Calculated properties

NH3* dissociation to NH2* and H* on the Rh(111) surface with 1.9 preadsorbed EtCp ligands per nm², 1.57 nm² cell / rev-vdW-DF2 (remark: this method missed its lab check on clean surfaces' barriers) / activation energy (Ea) relative to the adsorbed reactant state: 1.12 eV / Ea of the reverse step, with the products adsorbed apart as the reference: 1.14 eV / saddle-point energy with respect to the gaseous reactant: 0.42 eV
reaction MoH2(EtCp)2* → MoH2(EtCp)* + (EtCp)* on Mo(110) precovered with 9.1 O per nm², 1.75 nm² cell / r2SCAN+rVV10//rev-vdW-DF2 (remark: the same calculation in rev-vdW-DF2 missed its lab check on clean surfaces' barriers; an adsorbate's ring lies on the surface, and has nearly left its metal) / activation energy (Ea) relative to the adsorbed reactant state: 0.21 eV